the aqueous cleavage of the Si-O bond of Si(OH)3-OSi(OH)3 (a cluster model of SiO2) by OH⁻, 6 further explicit waters, etchant at 1 mol/L, associative path | ωB97M-V/C-PCM//B3LYP-D4 (remark: this method missed its lab check; the change with temperature is unreliable) | log10 of the Eyring rate per bond in s⁻¹ (80 °C, 1 mol/L of etchant): 3.8
the aqueous cleavage of the Si-Ge bond of SiH(GeH3)(SiH3)-GeH3 (a cluster model of SiGe) by OH⁻, 3 further explicit waters, etchant at 1 mol/L, direct path with no adduct | ωB97M-V/C-PCM//B3LYP-D4 (remark: this method missed its lab check; the change with temperature is unreliable; ωB97M-V's barriers for Ge and SiGe are far above those from measured etch rates) | log10 of the Eyring rate per bond in s⁻¹ (80 °C, 1 mol/L of etchant): 1.8
the aqueous cleavage of the Ge-H bond of GeH(GeH3)2-H (a cluster model of germanium) by NH2O⁻, 3 further explicit waters, etchant at 1 mol/L, direct path with no adduct | r2SCAN-D4/SMD//B3LYP-D4 (remark: this method missed its lab check; the change with temperature is unreliable; ωB97M-V's barriers for Ge and SiGe are far above those from measured etch rates) | log10 of the Eyring rate per bond in s⁻¹ (80 °C, 1 mol/L of etchant): -5.6
the aqueous cleavage of the In-O bond of [In(OH)3-OSi(OH)3]⁻ (a cluster model of a silicate of In) by HF2⁻, 3 further explicit waters, etchant at 1 mol/L, a path on which the metal first binds the new group | PBE0-D3(BJ)/SMD//B3LYP-D4 (remark: this method missed its lab check; the change with temperature is unreliable; continuum solvation is poor at so high a charge; the metal has fewer neighbors than in many solids, so may react far more easily than its film; the metal may hold too few waters; ωB97M-V's barriers on metals are below measured ones; forms with a further bridge, which can be much lower, were left out) | log10 of the Eyring rate per bond in s⁻¹ (80 °C, 1 mol/L of etchant): 9.6
breaking of the Si-O bond in a cluster model of SiO$_{2}$, SiF$_{3}$-OSi(OH)$_{2}$F, on reaction with HF in the aqueous phase, 3 additional explicit water molecules, 1 M etchant, associative mechanism | r2SCAN-D4/SMD//B3LYP-D4 (remark: this method missed its lab check; the change with temperature is unreliable) | log10 of the Eyring rate per bond in s⁻¹ (80 °C, 1 mol/L of etchant): 8.9
aqueous cleavage of the B-O bond of B(OH)2-OPO(OH)2 (a cluster model of borophosphosilicate glass) by water, associative pathway in pure water, 3 extra explicit H2O | r2SCAN-D4/SMD//B3LYP-D4 (remark: this method missed its lab check; the change with temperature is unreliable) | log10 of the Eyring rate per bond in s⁻¹ (80 °C, in pure water): 8.6 | log10 of the Eyring rate per bond in s⁻¹ (160 °C, in pure water): 9.4
Si–C acid hydrolysis by H$_{3}$O⁺(aq) in SiC or SiCO modeled as a Si(OH)F$_{2}$-CH$_{2}$SiH$_{3}$ cluster, 3 additional explicit water molecules, 1 M etchant, associative mechanism | DLPNO-CCSD(T)/CBS//B3LYP-D4 plus ωB97M-V/SMD solvation (remark: this method missed its lab check; the change with temperature is unreliable; probably too high, as the hydronium must stay beside the bond) | log10 of the Eyring rate per bond in s⁻¹ (80 °C, 1 mol/L of etchant): -18.7 | log10 of the Eyring rate per bond in s⁻¹ (160 °C, 1 mol/L of etchant): -14.9
wet-chemical oxidation of the germanium–silicon bond in GeF$_{3}$–SiH$_{3}$ (SiGe cluster model) by aqueous peracetic acid, 3 more waters included explicitly, 1 mol dm⁻³ etchant, oxidation proceeds stepwise | r2SCAN-D4/SMD//B3LYP-D4 (remark: this method missed its lab check; the change with temperature is unreliable; ωB97M-V's barriers for Ge and SiGe are far above those from measured etch rates) | log10 of the Eyring rate per bond in s⁻¹ (80 °C, 1 mol/L of etchant): 6.9